Computed values

Within PBEsol, MnVB₆ [Cm] is found to have a magnetic moment of 0.09 μB/atom.
Sn substituting for Zn (site 2 of 2) in CdHg2Zn2Te5 [P1] (1 in 6) was studied in r²SCAN, where its substitution energy equals 1.18 eV.
Mg₃La₃PdAu₂ [P6̄2m] was studied in PBEsol, where its theoretical E_g equals 0.00 eV.
the Ag₄Cu(0 0 1) surface [P4/nmm] (19.1 Å film) was studied in r²SCAN, where its surface energy per unit area equals 1.00 J/m^2.
the WTiSiC₃(112̄0) surface [P3m1] (6.3 Å film) was studied in PBEsol, where its surface energy per unit area equals 2.12 J/m^2.
Within r²SCAN, a neutral rhodium vacancy in La₂RhSi₃ [P6/mmm] (24-atom cell) is found to have an average DOS within approximately ±0.4 eV of the Fermi level of 0.448 states/eV per atom.
the BaIrGa₂(112̄0) surface [R3̄m] (12.8 Å film) was studied in LDA, where its theoretical E_g equals 0.00 eV.
Within r²SCAN, the Ba₂CoB₂O₆(1 0 0) surface [C2/m] (12.5 Å film) (remark: not the ground state) is found to have a maximum site-projected spin moment of 2.658 μ_B.
A bismuth atom occupying a selenium lattice site in GeSe₂ [I4̄2d] (1 in 32) was studied in r2SCAN+rVV10, where its substitution energy equals 1.22 eV.
Within HSE06, K₂Sr₂STe₂ [Immm] is found to have a formation enthalpy of -1.53 eV per atom.
the Mg₂Ga(101̄1) surface [P6₃/mmc] (10.6 Å film) was studied in PBEsol, where its average DOS within approximately ±0.2 eV of the Fermi level equals 0.420 states/eV per atom.
the CoAl₂Si₂(0 1 0) surface [C2/m] (5.5 Å film) was studied in vdW-DF3-opt1, where its average DOS within approximately ±0.2 eV of the Fermi level equals 0.422 states/eV per atom.
Within PBEsol, a neutral O interstitial in ZrPd14Sn [P4/mmm] (32-atom cell, from the pure elements) is found to have a formation energy E_f of 0.11 eV.
Within PBEsol, an antimony atom occupying a germanium lattice site in ordered Ge₀.₁₂₅Si₀.₈₇₅ [R3̄m] (under +0.8% of biaxial strain in the (0001) plane ({111} on the underlying cubic axes), 1 in 4) is found to have a substitution energy of 0.13 eV.
ordered Hf₀.₅Zr₀.₅Au [P4mm] was studied in TM, where its average DOS within approximately ±0.4 eV of the Fermi level equals 0.520 states/eV per atom.
Within PET-OMAD-S (machine-learned potential), Mg₃AuAg₂ [P4/mmm] is found to have a frequency of the lowest Γ-point optical mode (negative values denote imaginary frequencies) of 67.97 1/cm.